{"formula": "β-Ga2O3 (C2/m) with Ti on 2.5% of the Ga sites (9.5×10²⁰ cm⁻³)", "case": "periodic array of neutral dopants, site beside 6 O, at the undoped r2SCAN lattice, no spin-orbit coupling", "xc": "LAK on r2SCAN geometries", "remark": "not checked against measurements; dopant states pin the Fermi level, so the carrier count is an estimate", "EF − EC [eV]": 0.121}
{"formula": "InP (F-43m) with Si on 1.56% of the In sites (3.1×10²⁰ cm⁻³)", "case": "periodic array of neutral dopants, at the undoped r2SCAN+rVV10 lattice, no spin-orbit coupling", "xc": "LAK on r2SCAN geometries", "remark": "not checked against measurements; the Fermi level is uncertain; the sampled k-points may miss some valleys", "EF − EC [eV]": 0.770}
{"formula": "F-43m SiGe host with antimony incorporated at 0.926% of the germanium lattice positions (2.2×10²⁰ cm⁻³)", "case": "long-range-ordered alloy, regularly spaced neutral dopants, constrained to the pristine r2SCAN cell, no SO coupling", "xc": "TASK on r2SCAN geometries", "remark": "not checked against measurements", "EF − EC [eV]": 0.103}
{"formula": "InGaZnO4 (R3m) with Si on 25% of the In sites (3.1×10²¹ cm⁻³)", "case": "crystal with Ga and Zn in separate layers, periodic array of neutral dopants, at the undoped r2SCAN lattice, no spin-orbit coupling", "xc": "HSE06 on r2SCAN geometries", "remark": "not checked against measurements", "EF − EC [eV]": 2.039}
{"formula": "In2O3 (Ia-3) with Zr on 6.25% of the In sites (1.9×10²¹ cm⁻³)", "case": "periodic array of neutral dopants, site beside 6 O, at the undoped r2SCAN lattice, site symmetry 2, no spin-orbit coupling", "xc": "LAK on r2SCAN geometries", "remark": "not checked against measurements; another form is close in energy, and other methods may prefer it", "Fermi level position above the conduction band edge of the undoped host in the rigid-band approximation (RBA) at the same electron count [eV]": 1.654, "D(EF) for rigid bands of the pure host at matched electron density [per eV per cm³]": 2.4e+21}
{"formula": "F-43m GaAs host with selenium incorporated at 3.12% of the arsenic lattice positions (6.9×10²⁰ cm⁻³)", "case": "non-SOC calculation, ordered array of neutral impurities, host at its undoped r2SCAN lattice constants", "xc": "HSE06 on r2SCAN geometries", "remark": "not checked against measurements; the sampled k-points may miss some valleys", "Fermi energy measured from the bottom of the conduction band in the dopant-free host with as many added electrons and a uniform neutralizing background [eV]": 0.732}
{"formula": "In2O3 (space group Ia-3) with 4.17% of the O atoms replaced by Cl (1.9×10²¹ cm⁻³)", "case": "non-SOC calculation, ordered array of neutral impurities, host at its undoped r2SCAN lattice constants", "xc": "DFT (r2SCAN)", "remark": "not checked against measurements", "Fermi level position above the conduction band edge of the undoped host in the rigid-band approximation (RBA) at the same electron count [eV]": 1.691, "D(EF) for rigid bands of the pure host at matched electron density [per eV per cm³]": 2.4e+21}
{"formula": "As-doped 3C-SiC (F-43m) with 6.25% of the C sites substituted (3.0×10²¹ cm⁻³)", "case": "non-SOC calculation, ordered array of neutral impurities, host at its undoped r2SCAN lattice constants", "xc": "LAK on r2SCAN geometries", "remark": "not checked against measurements; the Fermi level is uncertain", "EF − EC [eV]": 0.741}